First-principles data

r²SCAN+rVV10 predicts that Rb4CuO2I2 in Ibam has a largest atomic magnetic moment of 0.58 μB, a saturation magnetisation μ_0M_s of 0.00 T and a ferromagnetic stabilization energy relative to the lowest competing magnetic order of -8 meV per magnetic atom.

r²SCAN+rVV10 gives Ba₂Ta₄Se₅S₃ in Cm a cell volume per atom of 23.6 Å3/atom.

HSE predicts that PHF₂ in Pnma has a theoretical Eg^dir of 4.75 eV.

r²SCAN gives Ta₃C₂ in P-3m1 a cell volume per atom of 12.8 Å3/atom.

r²SCAN+U predicts that Cr2OF5 in I-4m2 (remark: the magnetic order is undecided) has a magnetic moment of 0.62 μB/atom.

r²SCAN gives Pb₂CrOsO₆ in R-3 a cell volume per atom of 12.1 Å3/atom.

r²SCAN gives Ba₂TiReO₆ in Fm-3m a largest atomic magnetic moment of 1.18 μB, a saturation magnetisation μ_0M_s of 0.00 T and a ferromagnetic stabilization energy relative to the lowest competing magnetic order of -182.7 meV per magnetic atom.

r²SCAN predicts that LaSb2 in P4/nmm has a magnetic moment of 0.00 μB/atom.